DFT results

clean Ru(0001) surface, band of the rock of CH3 bonded to Ru and Si (mixed with the rock of CH3 bonded to Si; the highest in wavenumber of 3 such; one mode per cell) at the reacting site before the step SiMe3* → SiMe2* + Me* (earlier: SiMe3(NMe2) dissociates at its bond to NMe2), slab model with a cell area of 1.0 nm² / rev-vdW-DF2 (remark: such values missed their lab check in r2SCAN+rVV10) / harmonic frequency 812 cm-1